cubic Hf2AgSe4 in Fd-3m, No. 227 was studied in r2SCAN+rVV10, where its mean atomic volume equals 24 Å³/atom.
Within r²SCAN, orthorhombic ZnCoVTi2Si in Pmmn, No. 59 is found to have a mean atomic volume of 14 Å³/atom.
Within r2SCAN+U, triclinic VAlO3 in P-1, No. 2 is found to have a mean atomic volume of 10 Å³/atom.
Within r2SCAN+rVV10, monoclinic Co2BiYSe5 in C2, No. 5 is found to have a mean atomic volume of 24 Å³/atom.